{"compound": "Mg2CaCl6", "space_group": "C2/m", "system": "sheet, 2 layers", "method": "r2SCAN+D3(BJ)", "conduction band minimum below the vacuum level [eV]": 2.44}
{"compound": "palladium (Pd)", "method": "DFT (LDA)", "near-Fermi-level density of states (DOS, window half-width ≈ 0.2 eV) [states/eV per atom]": 2.119, "Fermi velocity averaged over the Fermi surface [10⁵ m/s]": 2.994}
{"compound": "Al3InNAs3", "space_group": "Cm", "system": "neutral vacant aluminum site (Va_Al) (site 1 of 2), 32-atom cell", "method": "DFT-PBEsol", "remark": "doubtful: the moment doesn't fit the electron count, so bands are partly filled on this k-mesh", "total spin moment per cell [μ_B]": 0.664, "maximum site-projected spin moment [μ_B]": 0.146}
{"compound": "(110) CsCl-type CoHf surface", "system": "8.9 Å film", "method": "PW91", "remark": "doubtful", "magnetic moment [μB per atom]": 0.10}